Simulation summary

Crystal & System & Method & Remark & E$_{segr}$ vs the same defect in bulk TiSi$_2$ (<0 = bound) [eV] \\
\hline
diffusion of the pair of substitutional Zn and a vacancy on Si sites along the (011) twin boundary in C54 TiSi2 & with a the shortest axis and c the longest & DFT (r2SCAN) & not checked against measurements & -0.47 \\